DFT results

Crystal & Symmetry & Functional & Result \\
\hline
orthorhombic CsSb$_2$I$_5$Cl$_2$ & Fmm2, no. 42 & r2SCAN+rVV10, averaged at 300 K & average hole effective mass 0.27 mₑ \\
vacancy-ordered double perovskite Rb2ZrCl6 & Fm-3m & r2SCAN+rVV10, averaged at 300 K & average hole effective mass 1.98 mₑ \\
trigonal PbSb$_2$O$_6$ & P$\bar{3}$1m, no. 162 & r2SCAN, averaged at 300 K & average hole effective mass 0.73 mₑ \\
SrGaAlO4 & P21 & r2SCAN, averaged at 300 K & average hole effective mass 14.14 mₑ \\
monoclinic Pb$_3$SrGeSe$_5$ & Cm, no. 8 & r2SCAN+rVV10, averaged at 300 K & average hole effective mass 0.35 mₑ \\
K2Tl2V2O7 & P-3m1 & r2SCAN, averaged at 300 K & average hole effective mass 0.57 mₑ \\
orthorhombic Cu$_2$SrGeSe$_4$ & Ama2, no. 40 & r2SCAN+rVV10, averaged at 300 K & average hole effective mass 1.03 mₑ \\
orthorhombic MgGeN$_2$ & - & r2SCAN, averaged at 300 K & average hole effective mass 1.09 mₑ \\
Sr3SnSe2S2 & Fmm2 & a calculation of effective masses (r2SCAN on HSE06's structure, without spin-orbit coupling) & average hole effective mass 0.22 mₑ; electron DOS mass 0.56 mₑ; minimum directional electron effective mass 0.15 mₑ; electron effective mass in the heaviest direction 4.68 mₑ; energy separation to the next conduction band at the CBM 0.29 eV; hole density-of-states effective mass 0.67 mₑ \\
tetragonal BiMnLi & P4/nmm, no. 129 & r2SCAN+rVV10, averaged at 300 K & average hole effective mass 0.72 mₑ \\
TlLaSe2 & P63/mmc & r2SCAN+rVV10, averaged at 300 K & average hole effective mass 0.39 mₑ \\
tetragonal Tl$_5$Se$_2$I & I4/mcm, no. 140 & r2SCAN+rVV10, averaged at 300 K & average hole effective mass 0.36 mₑ \\